DFT results

## F_O in amorphous Ga-Zn oxide (Ga:Zn = 1:1), O site, d(O–Ga) = 1.85, 1.89 Å and d(O–Zn) = 2.12, 2.25 Å in the defect-free cell, EF = E_CBM, chemical potentials from ½F2 and ½O2
HSE results
remark: a learned potential made the glass; not checked against measurements; one site in one model
formation energy (charge +1): -0.06 eV
formation energy (charge -1): 0.37 eV